Simulation summary

According to LAK + defect scattering theory, N at a vacancy of Si near Si on Ti's site in pentatitanium trisilicide (Ti5Si3) [P63/mcm] (replacing one 4d Ti atom) (remark: not checked against measurements; only the initial slope, as a whole at.% may add far less; probably only metastable against splitting into two defects) has an average residual resistivity per at.% over crystal directions, dilute limit of 117 μΩ cm per at.%.
According to r²SCAN + defect scattering theory, the carbon-vacancy pair (C_i–Vac_V) in vanadium disilicide (VSi2) [P6222] (in a hole beside the vacant site) (remark: not checked against measurements; only the initial slope, as a whole at.% may add far less) has an average residual resistivity per at.% over crystal directions, dilute limit of 89.2 μΩ cm per at.%, an a-axis residual resistivity per atomic percent in the dilute limit of 110 μΩ cm per at.% and an out-of-plane (c-axis) residual resistivity per at.%, dilute limit of 47.3 μΩ cm per at.%.
According to RPBE + defect scattering theory, Pt on Co's site near Co on Si's site in cobalt disilicide (CoSi2) [Fm-3m] (remark: not checked against measurements) has a dρ_0/dc (c → 0) of 24.1 μΩ cm per at.%.
According to RPBE + defect scattering theory, N at a vacancy of Os near Os on Al's site in Al3Os2 [I4/mmm] (replacing one 2a Al atom) (remark: not checked against measurements; spin-orbit coupling would change it; it's magnetic in only some functionals) has an average residual resistivity per at.% over crystal directions, dilute limit of 110 μΩ cm per at.%.
At the RPBE + defect scattering theory level, the oxygen-vacancy pair (O_i–V_Ta) in ditantalum silicide (Ta2Si) [I4/mcm] (remark: not checked against measurements; spin-orbit coupling would change it) shows an average residual resistivity per at.% over crystal directions, dilute limit of 69.1 μΩ cm per at.%.